UAc2Cs2Se6 in C2/m by r2SCAN+rVV10 → effective mass of electrons 10.00 m_0
Ag2BaTe2Se6 in P-1 by r2SCAN+rVV10 → effective mass of electrons 0.54 m_0
Ca2Ba2Sb2Se in I4/mmm by r2SCAN+rVV10 → effective mass of electrons 0.29 m_0
TiCaRbCl6 in C2/c by r2SCAN+U+rVV10 → effective mass of electrons 30.00 m_0